DFT results

BaAmF₅ (C2/c) was studied in r²SCAN, where its density of states effective mass for electrons equals 22 m₀, its effective conduction band density of states (300 K) equals 2.5e+21 cm⁻³, its separation between the lowest conduction band and the next one of the same spin equals 2.64 eV, its mdh* equals 39 m₀, its effective density of states in the valence band at 300 K equals 6.1e+21 cm⁻³ and its energy offset ΔE to the next same-spin valence band equals 0.05 eV.

Rb₃LaU₂Se₆ (C2/m) was studied in r2SCAN+rVV10, where its density of states effective mass for electrons equals 0.70 m₀, its effective conduction band density of states (300 K) equals 1.5e+19 cm⁻³, its separation between the lowest conduction band and the next one of the same spin equals 0.30 eV, its energy offset to the CBM of the other spin channel equals 0.29 eV, its hole effective mass equals 2.9 m₀ and its mdh* equals 5.6 m₀.

YHfF₇ (P2₁) was studied in r²SCAN, where its density of states effective mass for electrons equals 3.0 m₀, its effective conduction band density of states (300 K) equals 1.3e+20 cm⁻³, its gap to the next-higher conduction band equals 0.04 eV, its hole effective mass equals 20 m₀, its mdh* equals 17 m₀ and its effective density of states in the valence band at 300 K equals 1.7e+21 cm⁻³.

Within r2SCAN+U, NaCr2MoF8 (C2/m) is found to have a density of states effective mass for electrons of 4.2 m₀, an effective conduction band density of states (300 K) of 2.1e+20 cm⁻³, a separation between the lowest conduction band and the next one of the same spin of 0.16 eV, a hole effective mass of 29 m₀, a mdh* of 15 m₀ and an effective density of states in the valence band at 300 K of 1.5e+21 cm⁻³.

Na2TlRhO4 (P2/m) was studied in r²SCAN, where its density of states effective mass for electrons equals 0.61 m₀, its effective conduction band density of states (300 K) equals 1.2e+19 cm⁻³, its gap to the next-higher conduction band equals 1.55 eV, its hole effective mass equals 1.6 m₀, its mdh* equals 2.4 m₀ and its effective density of states in the valence band at 300 K equals 9.3e+19 cm⁻³.

Within r²SCAN, SrAgGaF₆ (P3̄1c) is found to have a density of states effective mass for electrons of 0.54 m₀, an effective conduction band density of states (300 K) of 9.9e+18 cm⁻³, a gap to the next-higher conduction band of 1.93 eV, a hole effective mass of 8.7 m₀, a mdh* of 21 m₀ and an effective density of states in the valence band at 300 K of 2.3e+21 cm⁻³.

Ag2TeI4 (I4/m) was studied in r2SCAN+rVV10, where its density of states effective mass for electrons equals 2.7 m₀, its effective conduction band density of states (300 K) equals 1.1e+20 cm⁻³, its gap to the next-higher conduction band equals 0.20 eV, its hole effective mass equals 2.1 m₀, its mdh* equals 4.7 m₀ and its effective density of states in the valence band at 300 K equals 2.5e+20 cm⁻³.

Within r2SCAN+rVV10, LiCeBrCl₄ (C2/m) is found to have a density of states effective mass for electrons of 40 m₀, an effective conduction band density of states (300 K) of 6.5e+21 cm⁻³, a gap to the next-higher conduction band of 0.00 eV, a hole effective mass of 4.1 m₀, a mdh* of 4.7 m₀ and an effective density of states in the valence band at 300 K of 2.6e+20 cm⁻³.

C₁₄H₁₆N₂O₂S₄ (P2₁/c) was studied in r2SCAN+rVV10, where its density of states effective mass for electrons equals 6.9 m₀, its effective conduction band density of states (300 K) equals 4.5e+20 cm⁻³, its gap to the next-higher conduction band equals 0.00 eV, its hole effective mass equals 20 m₀, its mdh* equals 14 m₀ and its effective density of states in the valence band at 300 K equals 1.3e+21 cm⁻³.

Within r²SCAN, dipotassium dimolybdate (C2/m) is found to have a density of states effective mass for electrons of 13 m₀, an effective conduction band density of states (300 K) of 1.2e+21 cm⁻³, a gap to the next-higher conduction band of 0.00 eV, a hole effective mass of 17 m₀, a mdh* of 13 m₀ and an effective density of states in the valence band at 300 K of 1.2e+21 cm⁻³.

LiY4BiS8 (R3m) was studied in r2SCAN+rVV10, where its density of states effective mass for electrons equals 1.1 m₀, its effective conduction band density of states (300 K) equals 3.1e+19 cm⁻³, its gap to the next-higher conduction band equals 0.00 eV, its hole effective mass equals 0.82 m₀, its mdh* equals 1.4 m₀ and its effective density of states in the valence band at 300 K equals 4.1e+19 cm⁻³.

PdIr₂S₄ (Pnma) was studied in r²SCAN, where its density of states effective mass for electrons equals 1.6 m₀, its effective conduction band density of states (300 K) equals 5.1e+19 cm⁻³, its gap to the next-higher conduction band equals 0.02 eV, its hole effective mass equals 2.3 m₀, its mdh* equals 4.8 m₀ and its effective density of states in the valence band at 300 K equals 2.6e+20 cm⁻³.

Ag₂Ge₃Br₈ (C2/m) was studied in r2SCAN+rVV10, where its density of states effective mass for electrons equals 0.77 m₀, its effective conduction band density of states (300 K) equals 1.7e+19 cm⁻³, its gap to the next-higher conduction band equals 0.29 eV, its hole effective mass equals 0.80 m₀, its mdh* equals 1.3 m₀ and its effective density of states in the valence band at 300 K equals 3.8e+19 cm⁻³.

Within r2SCAN+rVV10, C₁₂H₁₆Cl₂N₄Ni (P2₁/c) is found to have a density of states effective mass for electrons of 5.8 m₀, an effective conduction band density of states (300 K) of 3.5e+20 cm⁻³, a separation between the lowest conduction band and the next one of the same spin of 0.00 eV, an energy offset to the CBM of the other spin channel of 0.37 eV, a hole effective mass of 15 m₀ and a mdh* of 6.0 m₀.

Ga₄SiSe₇ (Pc) was studied in r2SCAN+rVV10, where its density of states effective mass for electrons equals 0.34 m₀, its effective conduction band density of states (300 K) equals 5e+18 cm⁻³, its gap to the next-higher conduction band equals 0.10 eV, its hole effective mass equals 2.1 m₀, its mdh* equals 3.0 m₀ and its effective density of states in the valence band at 300 K equals 1.3e+20 cm⁻³.

Within r²SCAN, phosphoric anhydride (Fdd2) is found to have a density of states effective mass for electrons of 0.55 m₀, an effective conduction band density of states (300 K) of 1e+19 cm⁻³, a gap to the next-higher conduction band of 1.61 eV, a hole effective mass of 9.8 m₀, a mdh* of 9.3 m₀ and an effective density of states in the valence band at 300 K of 7.1e+20 cm⁻³.

C₁₄H₁₄N₄ (P1̄) was studied in r2SCAN+rVV10, where its density of states effective mass for electrons equals 7.2 m₀, its effective conduction band density of states (300 K) equals 4.9e+20 cm⁻³, its gap to the next-higher conduction band equals 0.02 eV, its hole effective mass equals 8.9 m₀, its mdh* equals 9.4 m₀ and its effective density of states in the valence band at 300 K equals 7.3e+20 cm⁻³.

Within r²SCAN, TiVCoAl (F4̄3m) is found to have a density of states effective mass for electrons of 9.2 m₀, an effective conduction band density of states (300 K) of 7e+20 cm⁻³, a separation between the lowest conduction band and the next one of the same spin of 0.00 eV, an energy offset to the CBM of the other spin channel of 0.03 eV, a hole effective mass of 0.89 m₀ and a mdh* of 1.1 m₀.

Within r2SCAN+rVV10, AgCuRe2O8 (C2/m) is found to have a density of states effective mass for electrons of 3.1 m₀, an effective conduction band density of states (300 K) of 1.4e+20 cm⁻³, a gap to the next-higher conduction band of 0.12 eV, a hole effective mass of 5.8 m₀, a mdh* of 15 m₀ and an effective density of states in the valence band at 300 K of 1.4e+21 cm⁻³.

Within r2SCAN+rVV10, Tl₂Cr₂GeSe₆ (C2/m) is found to have a density of states effective mass for electrons of 2.3 m₀, an effective conduction band density of states (300 K) of 8.8e+19 cm⁻³, a separation between the lowest conduction band and the next one of the same spin of 0.09 eV, a hole effective mass of 0.51 m₀, a mdh* of 1.2 m₀ and an effective density of states in the valence band at 300 K of 3.1e+19 cm⁻³.

Within r²SCAN, CaEu(OH)₂Br₂ (P3m1) is found to have a density of states effective mass for electrons of 0.24 m₀, an effective conduction band density of states (300 K) of 2.9e+18 cm⁻³, a separation between the lowest conduction band and the next one of the same spin of 0.76 eV, an energy offset to the CBM of the other spin channel of 0.13 eV, a hole effective mass of 20 m₀ and a mdh* of 13 m₀.

Within r2SCAN+U, Mn₂Ti₂O₇ (C2/m) is found to have a density of states effective mass for electrons of 1.2 m₀, an effective conduction band density of states (300 K) of 3.5e+19 cm⁻³, a separation between the lowest conduction band and the next one of the same spin of 0.96 eV, an energy offset to the CBM of the other spin channel of 2.30 eV, a hole effective mass of 1.9 m₀ and a mdh* of 1.3 m₀.

Rb₂NaTlP₂ (Ibam) was studied in r2SCAN+rVV10, where its density of states effective mass for electrons equals 0.24 m₀, its effective conduction band density of states (300 K) equals 3e+18 cm⁻³, its gap to the next-higher conduction band equals 0.07 eV, its hole effective mass equals 0.96 m₀, its mdh* equals 1.3 m₀ and its effective density of states in the valence band at 300 K equals 3.8e+19 cm⁻³.

Tl2PmYSe4 (P2/m) was studied in r2SCAN+rVV10, where its density of states effective mass for electrons equals 1.4 m₀, its effective conduction band density of states (300 K) equals 4.4e+19 cm⁻³, its gap to the next-higher conduction band equals 0.07 eV, its hole effective mass equals 0.28 m₀, its mdh* equals 0.30 m₀ and its effective density of states in the valence band at 300 K equals 4.1e+18 cm⁻³.

silver hexafluorotantalate (P4₂/mcm) was studied in r²SCAN, where its density of states effective mass for electrons equals 1.1 m₀, its effective conduction band density of states (300 K) equals 2.7e+19 cm⁻³, its gap to the next-higher conduction band equals 0.08 eV, its hole effective mass equals 6.8 m₀, its mdh* equals 8.3 m₀ and its effective density of states in the valence band at 300 K equals 6e+20 cm⁻³.

double perovskite Ba₂EuNbO₆ (Fm3̄m) was studied in r²SCAN, where its density of states effective mass for electrons equals 5.4 m₀, its effective conduction band density of states (300 K) equals 3.2e+20 cm⁻³, its separation between the lowest conduction band and the next one of the same spin equals 2.43 eV, its energy offset to the CBM of the other spin channel equals 2.32 eV, its hole effective mass equals 2.2 m₀ and its mdh* equals 2.9 m₀.

BaAc₂NpN₅ (Immm) was studied in r²SCAN, where its density of states effective mass for electrons equals 7.0 m₀, its effective conduction band density of states (300 K) equals 4.7e+20 cm⁻³, its gap to the next-higher conduction band equals 0.41 eV, its hole effective mass equals 0.74 m₀, its mdh* equals 0.90 m₀ and its effective density of states in the valence band at 300 K equals 2.1e+19 cm⁻³.

Within r²SCAN, K₂NiIO₆ (C2/m) is found to have a density of states effective mass for electrons of 9.2 m₀, an effective conduction band density of states (300 K) of 7e+20 cm⁻³, a separation between the lowest conduction band and the next one of the same spin of 0.81 eV, a mdh* of 22 m₀, an effective density of states in the valence band at 300 K of 2.7e+21 cm⁻³ and an energy offset ΔE to the next same-spin valence band of 0.42 eV.

BiFeIO₆ (P3̄1c) was studied in r²SCAN, where its density of states effective mass for electrons equals 5.0 m₀, its effective conduction band density of states (300 K) equals 2.8e+20 cm⁻³, its separation between the lowest conduction band and the next one of the same spin equals 0.26 eV, its hole effective mass equals 6.1 m₀, its mdh* equals 14 m₀ and its effective density of states in the valence band at 300 K equals 1.3e+21 cm⁻³.

Within r²SCAN, Al₂TeO₆ (Pnnm) is found to have a density of states effective mass for electrons of 0.52 m₀, an effective conduction band density of states (300 K) of 9.3e+18 cm⁻³, a gap to the next-higher conduction band of 0.80 eV, a hole effective mass of 1.8 m₀, a mdh* of 2.0 m₀ and an effective density of states in the valence band at 300 K of 7e+19 cm⁻³.

Within r²SCAN, Ba2YOsO6 (Fm-3m) is found to have a density of states effective mass for electrons of 1.5 m₀, an effective conduction band density of states (300 K) of 4.7e+19 cm⁻³, a separation between the lowest conduction band and the next one of the same spin of 0.61 eV, a hole effective mass of 2.1 m₀, a mdh* of 3.2 m₀ and an effective density of states in the valence band at 300 K of 1.4e+20 cm⁻³.

Within r²SCAN, Ca3P3N7 (P2/c) is found to have a density of states effective mass for electrons of 1.5 m₀, an effective conduction band density of states (300 K) of 4.4e+19 cm⁻³, a gap to the next-higher conduction band of 0.58 eV, a hole effective mass of 1.6 m₀, a mdh* of 3.4 m₀ and an effective density of states in the valence band at 300 K of 1.6e+20 cm⁻³.